{"compound": "SiO2 on Si(001)", "system": "Si atom (bonded to 1 N at 1.82 Å and 3 Si at 2.35 to 2.43 Å; bonded to the added N; 5.0 Å into the Si from the interface) at N on Si's site with added H (charge 0; 3.5 Å into the Si from the interface) in a stack", "method": "r2SCAN ΔSCF on HSE06 geometries", "remark": "atoms' shifts narrowly missed their lab check; one small model of the interface; the frozen core made Si's shifts 12% too large in test molecules", "Si 2p chemical shift relative to the same atom in the absence of the defect [eV]": 0.93}
{"compound": "diamond cubic Si", "space_group": "Fd-3m", "system": "interstitial Na, charge +1, atom: Si with 4 Si at 2.32 to 2.44 Å and 1 Na at 2.50 Å, 2.5 Å from the defect", "method": "r2SCAN ΔSCF", "remark": "such values missed their lab check; one k-point can split like atoms by about 0.3 eV; the frozen core may make Si's shifts 10 to 20% too large", "Si 2p XPS chemical shift relative to the defect-free host [eV]": 0.50, "initial-state term of ΔE_B(Si 2p) (defective minus perfect crystal) [eV]": 0.56, "final-state contribution to the Si 2p core-level shift relative to the perfect crystal [eV]": -0.06}
{"compound": "SiO2 on the polar faces of 4H-SiC", "system": "Si atom (bonded to 1 O at 1.69 Å, 1 H at 1.72 Å and 3 C at 1.90 to 1.91 Å; bonded to the added H; 0.8 Å into the 4H-SiC from the interface at the Si face (0001) of 4H-SiC) at interstitial H (charge -1; 2.5 Å into the 4H-SiC from the interface at the Si face (0001) of 4H-SiC) in a stack", "method": "PBEsol ΔSCF on HSE06 geometries", "remark": "atoms' shifts narrowly missed their lab check; one small model of the interface; the frozen core made Si's shifts 12% too large in test molecules", "Si 2p binding energy shift with respect to the average in the interior of defect-free 4H-SiC [eV]": -0.32, "silicon 2p chemical shift excluding final-state screening, referred to the average photoemission line inside the defect-free SiC (4H polytype) [eV]": -0.53, "Si 2p final-state shift with respect to the mean line in the interior of pristine 4H-SiC [eV]": 0.21}